AuSbS2 in R-3m by r²SCAN+rVV10 → VB1–VB2 splitting 1.51 eV
Na$_{3}$ErSc$_{2}$Se$_{6}$ in No. 12 by DFT (r2SCAN) → VB1–VB2 splitting 0.00 eV
LiNdBe$_{2}$H$_{8}$ in No. 147 by DFT (r2SCAN) → VB1–VB2 splitting 0.00 eV
Cs$_{2}$LiRhI$_{6}$ in No. 164 by r²SCAN+rVV10 → VB1–VB2 splitting 0.12 eV
Na$_{2}$LiB$_{5}$P$_{2}$O$_{14}$ in No. 11 by DFT (r2SCAN) → VB1–VB2 splitting 0.00 eV
BaCeCrN$_{4}$ in No. 11 by DFT (r2SCAN) → VB1–VB2 splitting 0.00 eV
C$_{18}$H$_{17}$NO in No. 2 by r²SCAN+rVV10 → VB1–VB2 splitting 0.00 eV
K2ScF5 in C2/m by DFT (r2SCAN) → VB1–VB2 splitting 0.00 eV
In$_{2}$SiF$_{6}$ in No. 164 by DFT (r2SCAN) → VB1–VB2 splitting 0.16 eV
C$_{9}$H$_{8}$N$_{2}$O in No. 4 by r²SCAN+rVV10 → VB1–VB2 splitting 0.00 eV
Sr$_{2}$YAsO$_{6}$ in No. 225 by DFT (r2SCAN) → VB1–VB2 splitting 0.00 eV
Y$_{2}$Si$_{4}$CN$_{6}$ in No. 14 by DFT (r2SCAN) → VB1–VB2 splitting 0.00 eV
Sr$_{4}$Bi$_{6}$O$_{19}$ in No. 197 by DFT (r2SCAN) → VB1–VB2 splitting 0.00 eV
Zn$_{2}$OS in No. 122 by DFT (r2SCAN) → VB1–VB2 splitting 0.13 eV
P$_{4}$O$_{7}$Se in No. 2 by r²SCAN+rVV10 → VB1–VB2 splitting 0.01 eV
TlNdTe$_{2}$ in No. 166 by r²SCAN+rVV10 → VB1–VB2 splitting 0.90 eV
C$_{15}$H$_{19}$NO in No. 2 by r²SCAN+rVV10 → VB1–VB2 splitting 0.24 eV
YAgSe$_{2}$ in No. 166 by r²SCAN+rVV10 → VB1–VB2 splitting 0.00 eV
Ra$_{2}$SrF$_{6}$ in No. 71 by DFT (r2SCAN) → VB1–VB2 splitting 0.00 eV
Cs$_{2}$LuScS$_{4}$ in No. 164 by r²SCAN+rVV10 → VB1–VB2 splitting 0.00 eV
NaAlB14 in Imma by DFT (r2SCAN) → VB1–VB2 splitting 0.08 eV
BaAgAs in I41md by r²SCAN+rVV10 → VB1–VB2 splitting 0.26 eV
cubic cesium lead bromide in No. 221 by r²SCAN+rVV10 → VB1–VB2 splitting 1.73 eV
CuZn$_{3}$InS$_{5}$ in No. 1 by DFT (r2SCAN) → VB1–VB2 splitting 0.01 eV
NaYSi2O6 in C2/c by DFT (r2SCAN) → VB1–VB2 splitting 0.00 eV
CaZnAsBr in No. 166 by r²SCAN+rVV10 → VB1–VB2 splitting 0.00 eV
KPb$_{2}$(CO$_{3}$)$_{2}$F in No. 194 by r²SCAN+rVV10 → VB1–VB2 splitting 0.00 eV
CuAsS2 in R-3 by DFT (r2SCAN) → VB1–VB2 splitting 0.37 eV
C$_{11}$H$_{16}$Cl$_{2}$N$_{2}$OPdS in No. 2 by r²SCAN+rVV10 → VB1–VB2 splitting 0.03 eV
Ca(ClO$_{4}$)$_{2}$·4H$_{2}$O in No. 2 by r²SCAN+rVV10 → VB1–VB2 splitting 0.03 eV
erbium selenite in No. 2 by DFT (r2SCAN) → VB1–VB2 splitting 0.04 eV
C12H24Br2CaN6O7 in C2 by r²SCAN+rVV10 → VB1–VB2 splitting 0.00 eV